Simulation summary

bare Ge(100)-p(2×2), buckled-dimer reconstruction, reaction TiCl4 → TiCl3* + Cl* (dissociative adsorption), A = 1.28 nm² per surface cell; r2SCAN+rVV10; length of the new Ti-Ge bond in the product 2.53 Å; length of the new Cl-Ge bond in the product 2.19 Å